First-principles data

Compound	Space group	System	Functional	Result
trigonal Ge$_2$Ga$_2$Te$_5$	P$\bar{3}$m1	at 3 GPa	rVV10	electronic density of states at the Fermi level N(E$_F$) 0.399 states/eV per atom
YNi2B2C	I4/mmm	+1% biaxial strain in the (001) plane	DFT-PBE	DOS near E$_F$ (about ±0.2 eV) 0.470 states/eV per atom; E(ε) − E(0) 1.619 meV/atom; mean in-plane stress σ$_∥$ (positive = tensile) 2.532 GPa